Calculated properties

At the r2SCAN+rVV10 level, Ta_6 cluster supported on a WSe2 monolayer (minimum-energy piled-up or vertical arrangement) shows a shortest Ta-Ta bond length in the cluster of 2.61 Å, a min. distance to a surface selenium atom of 2.56 Å, a net atomic charge summed over the cluster, Bader method of 1.77 e, a μ_spin(cluster), Hirshfeld of 1.5 μB and a cluster–support adhesion energy, E_adh (gas-phase cluster fixed in the adsorbed geometry as reference, positive for binding) of 5.34 eV.
At the r2SCAN+rVV10 level, a surface O atom (bonded to 2 H and Hf; donating an H bond to Cl, donating an H bond to O; 0.1 Å below the adsorbate-free surface's top heavy atom) beside intact adsorbed ZrCl4 on amorphous HfO2 with 6.7 OH groups/nm² (coverage 0.84 × 10¹⁴ cm⁻²) (remark: one small patch, and a learned potential made the glass; a bond of the surface opens) shows a shortest O–H bond length of 0.97 Å, a longest O-H bond distance of 0.99 Å, an interatomic distance between bonded O and Hf atoms of 2.28 Å, a H···O distance of the donated hydrogen bond of 1.80 Å and a H···Cl distance of the donated hydrogen bond of 2.29 Å.
According to rev-vdW-DF2, the reaction CH3CH(CH3)NC(CH3)O* → CH3C(CH3)NC(CH3)O* + H* on Cu(111) (remark: not checked against measurements) has a reaction energy for separately adsorbed reactants and products of 0.85 eV.
According to r2SCAN, the asymmetric 27.8° grain boundary (2 -8 7)/(-10 4 1) (Σ13) in CsCl-type RhAl (remark: not checked against measurements; a lower structure may exist) has a grain boundary energy of 1.79 J/m^2.
At the ωB97X-D3(BJ) level, gaseous AsClBr⁺ (singlet, cation of: bromochloroarsenic) shows a vibrational zero-point energy of 0.065 eV.
At the HSE06 level, H_i close to the Si(001)–Al2O3 boundary (0.2 Å into the Si from interface 2, the lower (001) face of Si against Al2O3, bonded to 1 O at charge +1, bonded to 1 Si at charge -1) (remark: one site in one model; a metastable level; this method missed its lab check; includes rebonding) shows an optical (vertical) transition level ε_opt(0→-1) above the valence band edge of Si of 1.32 eV, a Franck-Condon shift in the final state of the 0 → -1 charge transition of 1.31 eV and a mass-weighted distortion ΔQ (0/-1) of 11.3 amu^½ Å.
According to transition-state theory on optB88-vdW//r2SCAN+rVV10, the reaction [C6H5N]H* + Hf(MeCp)2Me(OMe) → [C6H5N]Hf(MeCp)2(OMe)* + CH4 (Hf(MeCp)2Me(OMe) = methoxo(methyl)bis(methylcyclopentadienyl)hafnium) at a full inhibitor layer of aniline (bound by aniline → C6H6N* + ½ H2; 2.0 per nm²) on pristine W(110) (10 Pa gas pressure, 1.48 nm² cell) (remark: not checked against measurements; a spectator ligand has slipped on or left its metal; with estimated vibrations) has a log10 of the rate constant from the adsorbed state in s⁻¹ at 250 °C of -0.1.
At the detailed balance with unit sticking on rev-vdW-DF2 level, SiF2I2 surface species on a CoSi2(111) slab with silicon termination (remark: this method missed its lab check on binding energies) shows a log10 k_des(200 °C) in s⁻¹ of 12.7, a log10 k_des(300 °C) in s⁻¹ of 13.4 and a log10 k_des(400 °C) in s⁻¹ of 13.8.
According to RPBE//rev-vdW-DF2, the dissociation of Ta(CH3C(CH2)(CH3)N)* into Ta* and CH3C(CH2)(CH3)N* on Si-terminated TaSi2(10-12) (remark: this method puts whole depositions too far uphill) has a reaction energy for separately adsorbed reactants and products of 0.64 eV.
At the DD-PBE0 + transition-state theory with r2SCAN prefactors level, oxygen vacancy occupied by one hydrogen atom in amorphous InGaZnO4 (quench rate 3 K/ps) (site average) (remark: a learned potential made the glass; not checked against measurements; in r2SCAN it would probably ionise first at some sites) shows a common logarithm of the jump frequency in s⁻¹, lowest-barrier step from H on a metal to a hydroxyl group, charge +1, 100 °C of -4.0, a common logarithm of the jump frequency in s⁻¹, lowest-barrier step from H on a metal to a hydroxyl group, charge +1, 250 °C of 0.9 and a common logarithm of the jump frequency in s⁻¹, lowest-barrier step from H on a metal to a hydroxyl group, charge +1, 400 °C of 3.8.
According to r2SCAN+rVV10, the reaction Si-CH3 + HF → Si-F + CH4 of one molecule with one Si-CH3 bond in amorphous organosilicate dielectric (SiCOH) averaging 0.67 methyl groups per silicon atom (simulated as Si27C18O45H54) (one bond picked for low TS energy, initial length 1.83 Å, attacked Si coordination: 3 O + 1 C, leaving C coordination: 3 H + 1 Si (109°, 110°, 113° to the bond), values for the product) (remark: the glass is a bond-switching model) has a net Bader charge of the silicon atom under attack of 3.28 e and an AIM charge on the fluorine atom from the reactant molecule of -0.85 e.
According to B3LYP-D4/C-PCM with 12 explicit outer waters, the water-solvated [HfBr(OH)3(H2O)2] complex (singlet with an octahedral ligand arrangement) (remark: a species may have a lower form) has an average bond distance r(Hf–Br) of 2.873 Å, an average hafnium–hydroxide bond distance of 2.011 Å, a mean Hf–O(H2O) bond length of 2.245 Å, a number of H-bonds donated to outer-shell waters of 7 and a hydrogen-bond number NHB (donor: outer waters, acceptor: solute) of 5.
At the harmonic transition-state theory on r2SCAN+rVV10//rev-vdW-DF2 level, the dissociation of adsorbed CH2CCH into adsorbed CH2C and adsorbed CH on the Ru/Si-terminated (110) surface of CsCl-type RuSi (remark: the same calculation in rev-vdW-DF2 missed its lab check on barriers) shows a log10 k_fwd (s⁻¹) at 200 °C of 3.8, a log10 k_fwd (s⁻¹) at 300 °C of 5.5, a log10 k_fwd (s⁻¹) at 400 °C of 6.7 and a log10(k_rev/s⁻¹) at 300 °C, per site at unit coverages of 5.0.
At the r2SCAN+rVV10 level, the band of the C-H stretch of CH bonded to two C and Hf (8 modes per cell) at the reacting site after the step N-H* + Hf(MeCp)2Me(OMe) → N-Hf(MeCp)2(OMe)* + CH4 on (0001) surface of β-Si3N4 bearing 6.0 NH2 and 6.0 NH per square nanometer (cell area 1.5 nm²) (remark: such values missed their lab check in r2SCAN+rVV10; the product may have lower forms) shows an intensity-weighted centroid of the harmonic frequencies of 3223 cm^-1, a Morse-corrected vibrational frequency of 3098 cm^-1 and a harmonic frequency with H replaced by D of 2388 cm^-1.
According to RPBE, the Si adatom on Ni/Si-terminated fluorite NiSi2(331) (unreconstructed, termination with the lowest surface energy) (remark: not checked against measurements; which defect holds an off-stoichiometry is unsure; this ideal face wouldn't be stable in equilibrium) has an effective energy of formation at 300 °C with respect to the bulk stoichiometric crystal of 0.07 eV.
At the ωB97M-V/C-PCM//B3LYP-D4 level, the aqueous cleavage of the Si-N bond of Si(OSi(OH)3)(OH)2-NHSiH3 (a cluster model of nitride with silica on it) by OH⁻ (3 extra explicit H2O, [etchant] = 1 M, associative pathway) (remark: this method missed its lab check; the change with temperature is unreliable; ωB97M-V's Si-N barriers are far below those from measured etch rates) shows a base-10 logarithm of the per-bond Eyring rate in s⁻¹ at 80 °C and an etchant concentration of 1 mol L⁻¹ of 4.3.